First-principles data

* Hf2Ta2B2C3 (P-3m1), (01-13) slab: r²SCAN specific surface energy 2.03 J/m^2
* Cr2GeO5 (Pmmn): r2SCAN+U density ρ 4.96 g/cm^3, decomposition energy ΔEd (compound minus competing phases) 24 meV/atom
* Cr4Co11H15 (I4/m), double counting: fixed, bands: pbesol, kelvin: 600: PBEsol+DMFT at 600 K with a fixed double counting, paramagnetic DMFT gap in the paramagnetic phase 0.0 eV, m*/m_band (DMFT) 1.89, DMFT electronic specific heat coefficient per formula unit 144.6 mJ/(mol K²), largest screened local moment along one axis from paramagnetic DMFT 1.06 μB, largest DMFT instantaneous on-site magnetic moment (z component) 2.31 μB
* BiCrBPTe6 (P21): r2SCAN+rVV10 (remark: the magnetic order is undecided) magnetic moment per atom 0.33 μB per atom
* W2SiO6 (P-1): r²SCAN density ρ 8.13 g/cm^3, decomposition energy ΔEd (compound minus competing phases) 178 meV/atom, cohesive energy (E_coh) 6.41 eV atom⁻¹
* AgGaSnO2 (P2/m): r2SCAN+rVV10 calculated bandgap 0.00 eV
* Ca2LuS3 (P-3m1): r²SCAN magnetic moment per atom 0.00 μB per atom
* Ca3RuO5 (P21): r²SCAN (remark: the magnetic order is undecided) maximum magnetic moment on an individual atom 1.09 μB, μ_0M_s 0.19 T, energy gain of the FM state over the most stable alternative spin configuration 1 meV per magnetic atom
* ordered FePd2Se0.5S1.5 (Cm): r²SCAN formation energy from the elements -0.30 eV atom⁻¹
* BaNdCuO2(BO3) (P4bm): r2SCAN linear response magnon band width W_mag (linear-response method) 466 meV, Curie-Weiss temperature from linear response -299 K, magnon velocity vm calculated by the linear-response method 143.5 km/s, T_N^MFA (linear response) 400 K
* MgMn4Ir2Pt5 (P4/mmm): r²SCAN maximum magnetic moment on an individual atom 3.78 μB, μ_0M_s 0.00 T, magnitude of the spin polarization at the Fermi level 0.00 %, energy gain of the FM state over the most stable alternative spin configuration -201.2 meV per magnetic atom
* MgInSi (Cmcm): r²SCAN magnetic moment per atom 0.00 μB per atom
* LiZnAsSe4 (I-4): HSEsol mean atomic volume 25.1 A^3/atom
* Ag2ZnRuO4 (C2/m): r²SCAN formation energy from the elements -0.88 eV atom⁻¹
* AlC (R-3m): r2SCAN+rVV10 mean atomic volume 11.4 A^3/atom
* Nb2MoZn6 (R-3m): r²SCAN magnetic moment per atom 0.00 μB per atom